First-principles data

Calculations on thulium(III) nitrate [P21/c] with r2SCAN+rVV10 yield a C44 of 10.4 GPa, a C55 of 10.7 GPa, a C66 of 19.4 GPa, a C15 of -5.5 GPa, a C25 of -3.2 GPa and a C35 of -6.1 GPa.
With r²SCAN, we obtain for YGe2NbO8 [I-4m2] a C11 of 351 GPa, a C12 of 69.3 GPa, a C13 of 133 GPa, a C33 of 448 GPa, a C44 of 79.9 GPa and a C66 of 38.2 GPa.
Calculations on LaFeSn [P4/nmm] with r²SCAN yield a C11 of 112 GPa, a C12 of 34.5 GPa, a C13 of 38.2 GPa, a C33 of 102 GPa, a C44 of 20.8 GPa and a C66 of 47.4 GPa.
Calculations on C12H7N3OS [Cc] with r2SCAN+rVV10 yield a C44 of 4.9 GPa, a C55 of 5.1 GPa, a C66 of 6.0 GPa, a C15 of -0.7 GPa, a C25 of 0.4 GPa and a C35 of 1.5 GPa.
Calculations on monoclinic tripotassium sodium diselenate with r²SCAN yield a C11 of 59.8 GPa, a C12 of 25.1 GPa, a C13 of 12.0 GPa, a C22 of 63.9 GPa, a C23 of 14.7 GPa and a C33 of 77.0 GPa.
With r2SCAN+rVV10, we obtain for La4BiAsSe2 [P2/m] a C11 of 113 GPa, a C12 of 35.1 GPa, a C13 of 51.3 GPa, a C22 of 117 GPa, a C23 of 52.5 GPa and a C33 of 99.8 GPa.
With r2SCAN+U, we obtain for strontium nickelate [P63mc] a C11 of 177 GPa, a C12 of 53.2 GPa, a C13 of 20.3 GPa, a C33 of 225 GPa and a C44 of -0.5 GPa.
Calculations on Ba2Ti11O24 [P1] with r²SCAN yield a C11 of 190 GPa, a C12 of 93.9 GPa, a C13 of 75.1 GPa, a C22 of 205 GPa, a C23 of 92.2 GPa and a C33 of 297 GPa.
Calculations on CaYAuZn [P4mm] with r²SCAN yield a C11 of 88.7 GPa, a C12 of 42.1 GPa, a C13 of 37.5 GPa, a C33 of 89.4 GPa, a C44 of 31.8 GPa and a C66 of 36.5 GPa.
With r2SCAN+rVV10, we obtain for arsenic(III) oxide [P21] a C46 of 2.6 GPa.
Calculations on Nd2CuGe2O8 [Cm] with r²SCAN yield a C11 of 176 GPa, a C12 of 93.4 GPa, a C13 of 72.9 GPa, a C22 of 262 GPa, a C23 of 71.3 GPa and a C33 of 127 GPa.
With r²SCAN, we obtain for Sc3MgN [P21/m] a C11 of 171 GPa, a C12 of 43.9 GPa, a C13 of 19.0 GPa, a C22 of 174 GPa, a C23 of 20.6 GPa and a C33 of 146 GPa.
Calculations on Mn2NbSe6 [C2/m] with r2SCAN+rVV10 yield a C44 of 33.7 GPa, a C55 of 22.8 GPa, a C66 of 13.5 GPa, a C15 of 9.9 GPa, a C25 of -2.8 GPa and a C35 of 20.9 GPa.
With r²SCAN, we obtain for Sc3Rh4As4 [Immm] a C44 of 65.9 GPa, a C55 of 51.1 GPa and a C66 of 74.5 GPa.
With r²SCAN, we obtain for Ca2GaRhO6 [P21/c] a C46 of -3.5 GPa.
Calculations on Cs2PdBi2 [Cmcm] with r2SCAN+rVV10 yield a C11 of 22.3 GPa, a C12 of 12.7 GPa, a C13 of 6.8 GPa, a C22 of 28.2 GPa, a C23 of 17.6 GPa and a C33 of 35.8 GPa.